DFT results

crystal, space group, functional, electron effective mass [m₀]
Ca2FeTeO6, "P-1, triclinic", r²SCAN+U, 0.52
C21H18Si, "P-1, triclinic", r²SCAN+rVV10, 3.50
MnGa2Br8, "C2/m, monoclinic", r²SCAN+U+rVV10, 0.53
CaNi2TeO6, "R3, rhombohedral", r²SCAN+U, 0.48
Nd(BF4)3, "P63/m, hexagonal", DFT-r2SCAN, 4.40
NaLi2TiF8, "P2/m, monoclinic", DFT-r2SCAN, 12.00
Cs3Ca2H7, "Cmmm, orthorhombic", r²SCAN+rVV10, 0.64
Cs3CmSb2O6, "P-3m1, trigonal", DFT-r2SCAN, 1.70
Ac2Cu2O5, "C2/m, monoclinic", DFT-r2SCAN, 6.10
BaCoRuO6, "P312, trigonal", r²SCAN+U, 2.00
YWO4Br, "C2/m, monoclinic", DFT-r2SCAN, 1.50
Zn2Sn2Sb3As, C2, r²SCAN+rVV10, 0.03
PtGa8O8, "Fm-3m, cubic", DFT-r2SCAN, 0.23
KPbScBr6, "P-31c, trigonal", r²SCAN+rVV10, 29.00
columbite-type NiV2O6, -, r²SCAN+U, 3.70
Cs2Al2Sb2O7, "P-3m1, trigonal", DFT-r2SCAN, 0.77
Zn2InTeO6, "C2/c, monoclinic", DFT-r2SCAN, 1.70
Mn2OF3, "Pnma, orthorhombic", r²SCAN+U, 5.20
BiAuOTe, "P4/nmm, tetragonal", DFT-r2SCAN, 0.18
ordered NaMgSb0.5P0.5, "P4mm, tetragonal", DFT-r2SCAN, 0.32
LaYS2F2, "P4mm, tetragonal", DFT-r2SCAN, 0.46
VOF2, "P2, monoclinic", r²SCAN+U, 3.30
Y2CoAlO6, P21/c, r²SCAN+U, 3.70
MnSb4Se7, "C2/m, monoclinic", r²SCAN+rVV10, 0.18